Q: What does r2SCAN+rVV10 give for a surface Ni atom (bonded to 9 Ni, and to Cl and Mo of the adsorbate; 0.1 Å above the adsorbate-free surface's top heavy atom; one of 2 alike) beside the adsorbed product of the step MoCl5 → MoCl4* + Cl* on bare Ni(111) (coverage 1.20 per nm²) (remark: the product may have lower forms)?
A: The shortest bond length Ni-Ni is 2.44 Å, the longest bond length Ni-Ni is 2.55 Å, the bond length Ni-Cl (to the adsorbate) is 2.30 Å and the bond length Ni-Mo (to the adsorbate) is 2.78 Å.